bare, unpassivated (001) surface of the monoclinic polymorph of HfO$_2$, surface O atom (bonded to 2 Hf, and to Si of the adsorbate; 0.1 Å above the adsorbate-free surface's top heavy atom) beside reacted SiMe3(NHSiMe3) (split into C3H10NSi (on Hf) and C3H9Si (on O)), at a coverage of 0.95/nm² | r2SCAN+rVV10 (remark: the surface is metastable, as it has a lower form; other products may be lower) | shortest O–Hf bond length 2.08 angstrom | maximum O–Hf bond length 2.27 angstrom | O(surface)-Si(adsorbate) bond distance 1.69 angstrom